At the DFT-r2SCAN level, europium palladium silicide (EuPdSi₃) (space group I4mm, #107) shows an electron occupation of the 3p subshell per silicon atom of 2.7 and a normalized first moment of the occupied Si 3p projected density of states about EF of -3.93 eV.
At the DFT-r2SCAN level, ytterbium manganese antimonide (YbMnSb₂) (space group P4/nmm, #129) shows a cell volume per atom of 24.8 Å3/atom.
According to r²SCAN+rVV10, strontium erbium indium bromide (SrErInBr₆) (space group P-31c, #163) has an ab-plane effective electron mass of 1.5 m_e and an electron mass parallel to the c-axis of 0.91 m_e.
At the r²SCAN+rVV10 level, As₂SbY₃ (space group Immm, #71) shows an electron occupation of the 4d subshell per yttrium atom of 1.9, an electron occupation of the 5s subshell per antimony atom of 1.5, a normalized first moment of the occupied Sb 5s projected density of states about EF of -9.10 eV, an electron occupation of the 5p subshell per antimony atom of 3.9, a normalized first moment of the occupied Sb 5p projected density of states about EF of -2.15 eV and an electron occupation of the 4s subshell per arsenic atom of 1.5.
At the DFT-r2SCAN level, SrPt₂Al₅ intermetallic (space group Immm, #71) shows an ε′(633 nm) of -3.6 and an imaginary relative permittivity (2nk) at 633 nm of 15.
At the r²SCAN+U+rVV10 shifted to the HSE06 gap level, NaTlFe2Cl8 (space group C2/m) shows a refractive index extrapolated to infinite wavelength of 1.81, an ε∞ of 3.28, an index of refraction at 589 nm of 1.88, a Δn(λ → ∞) of 0.066, a birefringence at 589 nm of 0.077 and a Vd of 13.
According to r²SCAN+U, KO₂₄P₇V₄ (space group P-1, #2) has a mean Bader charge on potassium atoms of 0.91 e, a mean Bader charge on vanadium atoms of 2.08 e, a mean Bader charge on phosphorus atoms of 3.90 e and a mean Bader charge on oxygen atoms of -1.52 e.
According to DFT-r2SCAN, LaPd₂Al₃ intermetallic (space group P6/mmm, #191) has an Al quadrupolar coupling constant CQ (absolute value) of 5.69 MHz and a highest Al NQR frequency of 1.71 MHz.
At the DFT-r2SCAN level, Nb₅Mo₄Ni intermetallic (space group P4/mmm, #123) shows a ΔHf of -0.10 eV atom⁻¹.
At the DFT-r2SCAN level, Sc₄AgAl₁₂ intermetallic (space group Im-3m, #229) shows a C11 of 170 GPa, a C12 of 52.2 GPa and a C44 of 55.6 GPa.
At the DFT-r2SCAN level, GaP2O6F (space group C2/c) shows a cell volume per atom of 12.8 Å3/atom.
According to DFT-r2SCAN, vanadium tungsten boride (VW₂B₄) (space group Immm, #71) has a density of states at the Fermi level of 0.31 per eV per atom.
At the DFT-r2SCAN level, As₄FeSi₄ (space group P1, #1) shows a centroid of the occupied As 4p PDOS (E_VBM = 0) of -3.64 eV.
According to r²SCAN+U+rVV10, cesium lead cobalt chloride (CsPbCo₂Cl₈) (space group R-3, #148) has a ΔHf of -1.21 eV atom⁻¹.
According to r²SCAN+U+rVV10, francium manganese chloride (Fr₂MnCl₄) (space group I4/mmm, #139) has an ab-plane hole mass of 9.1 m_e and a c-axis hole mass mh,c of 13 m_e.
According to DFT-r2SCAN, Sc₅Pd₄Ag intermetallic (space group P4/mmm, #123) has a bulk modulus B0 of 114 GPa.